## Ta-Pd-Ni compound TaPdNi2 (P4/mmm, No. 123), on the lattice of TaFeNi2
r²SCAN results
magnetic moment: 0.17 μ_B/atom

## Pd-Co compound Pd6Co (C2/m, No. 12)
HSE06 results
magnetic moment: 0.63 μ_B/atom

## ZrV2S4 (zirconium vanadium sulfide) (Cm, No. 8), on the lattice of ZrV2Se4
LDA results
magnetic moment: 0.01 μ_B/atom

## Co8Ni (I4/mmm)
PBEsol results
magnetic moment: 1.50 μ_B/atom